Calculated properties

With r2SCAN+rVV10, we obtain for the reaction Al(NMe2)* + F* + Ga(NMe2)3(g) → Al(NMe2)2* + GaF(NMe2)2(g) at a top Al atom (originally bonded to 5 F) on AlF3 in the amorphous phase (in-plane supercell area: 1.39 nm2) (remark: not checked against measurements; one site of one small amorphous model) a reaction energy ΔE for taking up the ligand of -0.02 eV.

With HSE06 on r2SCAN geometries, we obtain for an O atom (of a hydroxyl; neighbours Ga at 1.96 Å (which has 5 O), Zn at 1.98 Å (4 O); H at 0.968 Å; 0.97 Å from the defect) at interstitial H (charge -1; as a hydroxyl; nearest metals Ga at 2.4 Å, Zn at 2.5 Å, Ga at 3.1 Å, Ga at 3.6 Å and Zn at 3.6 Å) in amorphous InGaZnO4 of low density (5.24 g/cm³) (remark: such values missed their lab check; a learned potential made the glass; it may ionize in a larger cell; metals trap two of the electrons, and in HSE06 such forms are almost never as stable as charge +1; includes a lasting rearrangement of the glass; the sign means little, as η is near 1) an electric quadrupole coupling constant C_Q of the O-17 nucleus of -6.45 MHz and an electric-field-gradient (EFG) asymmetry η of 0.99.

Calculations on a bismuth dopant on an aluminum site in 2H-aluminum nitride (q = +2, defect density 1×10²⁰ cm⁻³, RTA at 300 K, without phonon-carrier scattering) with r2SCAN + T-matrix and Boltzmann transport (remark: this method missed its lab check on dopants that give free carriers; the defect's scattering is probably a little low) yield a frequency below which phonons carry 50% of the heat of 6.9 THz and a phonon mean free path at 50% cumulative thermal conductivity of 50 nm.

With r2SCAN+rVV10//rev-vdW-DF2, we obtain for the reaction Al(C2H5)(acac)* → Al(C2H5)* + acac* on Al-terminated θ-CuAl2(001) (acac: acetylacetonate) (remark: this method puts whole depositions too far uphill; the surface itself rearranges) a ΔEr (each adsorbed species calculated separately) of 0.51 eV.

Calculations on a Si atom (bonded to 4 O at 1.57 to 1.74 Å; 2.4 Å from the defect's centre; 2.2 Å into the amorphous SiO2 from the interface) at interstitial H (charge +1; 3.0 Å into the amorphous SiO2 from the interface) in a stack of SiO2 on Si0.75Ge0.25(110) biaxially strained to the Si lattice constant with r2SCAN ΔSCF on HSE06 geometries (remark: atoms' shifts narrowly missed their lab check; one small model of the interface; the frozen core made Si's shifts 12% too large in test molecules; includes this model's interface dipole) yield a Si 2p core-level shift relative to the mean binding energy inside defect-free Si0.75Ge0.25 of 4.88 eV.

Calculations on the reaction CH3C* → CH2C* + H* on Mo(110) with harmonic transition-state theory on r2SCAN+rVV10//rev-vdW-DF2 (remark: the same calculation in rev-vdW-DF2 missed its lab check on barriers) yield a log10 of the forward rate constant in s⁻¹ at 200 °C of 7.9, a log10 of the forward rate constant in s⁻¹ at 300 °C of 8.7, a log10 of the forward rate constant in s⁻¹ at 400 °C of 9.3 and a log10(k_rev/s⁻¹) at 300 °C, per site at unit coverages of 6.5.

Calculations on an In atom (bonded to 6 O; 3.78 Å from the defect) at interstitial H (charge +1; as a hydroxyl; nearest metals Ga at 2.4 Å, In at 2.6 Å, In at 2.7 Å, In at 2.8 Å and In at 3.1 Å) in amorphous In-Ga-Zn oxide (In:Ga:Zn = 2:1:3) with DFT (r2SCAN) (remark: such values missed their lab check, which had only other elements; a learned potential made the glass) yield an indium-115 quadrupolar coupling C_Q of -222 MHz and an electric-field-gradient (EFG) asymmetry η of 0.78.

Calculations on Al(CH3)2Cp adsorbed on Al-terminated RuAl(100) with detailed balance with unit sticking on r2SCAN+rVV10//rev-vdW-DF2 (remark: the same calculation in rev-vdW-DF2 missed its lab check on binding energies) yield a log10 of the rate constant for desorption in s⁻¹ at 200 °C of 2.8, a log10 of the rate constant for desorption in s⁻¹ at 300 °C of 5.7 and a log10 of the rate constant for desorption in s⁻¹ at 400 °C of 7.8.